Calculations on the reaction Mo(CO)6 → Mo(CO)5* + CO* at a full inhibitor layer of 2,2,6,6-tetramethyl-3,5-heptanedione (enol) (bound by Hthd → C11H19O2* + ½ H2; 1.7 per nm²) on TiN(100) (clean surface) (lateral cell area: 1.78 nm²) with rev-vdW-DF2//r2SCAN+rVV10 (remark: not checked against measurements; an unconfirmed saddle) yield a transition-state energy (relative to the separated reactants) of 0.64 eV and a shift of the transition-state energy by the inhibitor (inhibited less uninhibited surface, each at its best site) of 1.21 eV.